First-principles data

| compound | symmetry | method | shear modulus [GPa] | Young's modulus [GPa] |
|---|---|---|---|---|
| Cd$_{4}$OS$_{3}$ | No. 215 | r2SCAN | 16 | 44 |
| low-temperature phase MnBi | P63/mmc | r2SCAN | 26 | 67 |
| In$_{2}$ZrSe$_{3}$ | No. 11 | r2SCAN | 9 | 23 |
| Gd$_{3}$CuO$_{6}$ | No. 2 | r2SCAN+U | 58 | 153 |
| La$_{2}$CrO$_{6}$ | No. 15 | r2SCAN | 37 | 100 |
| AgCdGaTe$_{3}$ | No. 122 | r2SCAN | 16 | 43 |
| Y$_{2}$SbTe | No. 166 | r2SCAN | 37 | 94 |
| La$_{4}$GeTe$_{3}$ | No. 65 | PBEsol | 31 | 79 |
| brownmillerite C2A | - | r2SCAN+rVV10 | 86 | 219 |
| CaCdSeS | No. 156 | r2SCAN | 12 | 32 |
| AuPb3 | I-42m | r2SCAN | 12 | 33 |
| Ho$_{6}$Cu$_{16}$Al$_{7}$ | No. 225 | r2SCAN | 60 | 151 |
| MgTaN$_{2}$ | No. 141 | r2SCAN | 192.1 | 464 |
| MnSn2O6 | Pbcn | r2SCAN+U | 104 | 267 |
| Y3InTe2 | Immm | r2SCAN | 33 | 83 |
| orthorhombic copper zinc silicon selenide | - | r2SCAN | 31 | 82 |